First-principles data

Crystal & Space group & System & Method & Remark & Result \\
\hline
amorphous InGaZnO$_{4}$ generated with a cooling rate of 3 K/ps & - & O atom (bonded to 3 In and 1 Zn; 3.34 Å from the defect) at interstitial H (charge -1; as a hydroxyl; nearest metals Ga at 2.4 Å, Ga at 2.4 Å, In at 2.6 Å, In at 2.7 Å and In at 2.9 Å) & r2SCAN & such values missed their lab check; a learned potential made the glass; metals trap two of the electrons, and in HSE06 such forms are almost never as stable as charge +1 & ¹⁷O C_Q 3.00 MHz; electric field gradient asymmetry parameter 0.67 \\
gas-phase reaction Al(tBu)3 + H2O → Al(tBu)2(OH) + isobutane & - & - & transition-state theory on CCSD(T)//PBE0-D3(BJ) & not checked against measurements; the reactants first form a complex; the barrier from the reactants' complex may be much higher & log10(k′/s⁻¹), with k′ the pseudo-first-order rate constant at 100 Pa co-reactant and 200 °C 3.4; log10(k′/s⁻¹), with k′ the pseudo-first-order rate constant at 100 Pa co-reactant and 300 °C 3.2; log10(k′/s⁻¹), with k′ the pseudo-first-order rate constant at 100 Pa co-reactant and 400 °C 3.1 \\
reaction Ir(EtCp)(chd)* → Ir(EtCp)* + chd* on Ir(111) & - & chd: 1,3-cyclohexadiene & harmonic transition-state theory on optB88-vdW//rev-vdW-DF2 & the same calculation in rev-vdW-DF2 missed its lab check on barriers; the path may rise further; only an estimate, as no saddle converged & log10 of the forward rate coefficient in s⁻¹ at 200 °C 6.5; log10 of the forward rate coefficient in s⁻¹ at 300 °C 7.7; log10 of the forward rate coefficient in s⁻¹ at 400 °C 8.5; lg(k$_{rev}$/s⁻¹) at 300 °C, site-normalised, unit coverages -18.3; log10 of the reaction probability per incident gas molecule at 300 °C 0.0 \\
gas-phase ion-pair formation e⁻ + IrCp(C2Me2) → Ir(C2Me2)⁺ + Cp⁻ + e⁻ & - & C2Me2: 2-butyne & PBE0-D3(BJ)//ωB97X-D3(BJ) & not checked against measurements; a ground state's spin is unsure & thermochemical reaction threshold ΔE(0 K) 10.01 eV \\
breakup of surface-bound CH$_{2}$CHC into an adsorbed CHCHC fragment and one hydrogen adatom on the scandium/silicon-terminated (010) face of ScSi (c the shortest axis, b the longest) & - & - & rev-vdW-DF2 & this method missed its lab check & activation energy from the adsorbed reactant 0.81 eV \\
gaseous Se(NH2)2 & - & name: diamidoselenium & B2GP-PLYP-D3(BJ)//ωB97X-D3(BJ) & not checked against measurements; the ion is at best metastable; a dipole-bound anion wouldn't show in this basis & adiabatic EA -0.22 eV \\
an isolated pair of neutral Mg and Sr atoms & - & lowest electronic state found, the interaction energy over the bare nuclei's repulsion & scalar-relativistic r2SCAN & not checked against measurements & screening function of the repulsive pair potential at 1.1 Å 0.0117; screening function of the repulsive pair potential at 1.2 Å 0.00910; screening function of the repulsive pair potential at 1.3 Å 0.00699; screening function of the repulsive pair potential at 1.4 Å 0.00537; screening function of the repulsive pair potential at 1.5 Å 0.00415; screening function of the repulsive pair potential at 1.6 Å 0.00326 \\
W & Im-3m & Ir on W's site & r2SCAN + defect scattering theory & - & residual resistivity per atomic percent in the dilute limit 8.27 μΩ cm per at.% \\
elementary step CH$_{3}$N(CH$_{2}$)CH$_{3}$* + * → CH$_{3}$N(CH)CH$_{3}$* + H* on Al$_{3}$Ti(110) with Al termination & - & - & harmonic transition-state theory on optB88-vdW//rev-vdW-DF2 & the same calculation in rev-vdW-DF2 missed its lab check on barriers & log10 of the forward rate coefficient in s⁻¹ at 200 °C 3.8; log10 of the forward rate coefficient in s⁻¹ at 300 °C 5.4; log10 of the forward rate coefficient in s⁻¹ at 400 °C 6.6; lg(k$_{rev}$/s⁻¹) at 300 °C, site-normalised, unit coverages 9.6 \\
gas-phase dissociative ionization e⁻ + GaMe(PH3) → Ga(PH3) + CH3⁺ + 2 e⁻ & - & - & r2SCAN-D4//ωB97X-D3(BJ) & not checked against measurements & thermochemical reaction threshold ΔE(0 K) 12.42 eV \\
CNH on N-terminated ε-TaN(10$\bar{1}$1) & - & - & rev-vdW-DF2 & - & net Bader charge of the adsorbate -1.43 e; adsorption-induced work function shift Δφ for a surface area of 1.12 nm² per adsorbate 0.02 eV; highest adsorbate normal-mode frequency (harmonic approximation) 3311 1/cm \\
aqueous reaction of water with the SiGe model cluster Ge(SiH$_{3}$)(OH)$_{2}$-SiH$_{3}$ that breaks the Ge–Si bond & - & 3 additional explicit water molecules, pure water, associative mechanism & PBE0-D3(BJ)/SMD//B3LYP-D4 & this method missed its lab check & G$_{rel}$ of the reactant complex (RC) at 25 °C, with the infinitely separated reactants set to zero 4.4 kJ/mol; free-energy difference at 25 °C (first intermediate, an adduct, minus separated reactants) 97.3 kJ/mol; ΔG‡(TS2) with respect to the separated reactants for Ge–Si bond scission at 25 °C 151.4 kJ/mol; ΔG(separated reactants → Int2) at 25 °C, with the bond cleaved and a new substituent on the central atom 144.1 kJ/mol; G(product complex) − G(separated reactants) at 25 °C 0.3 kJ/mol \\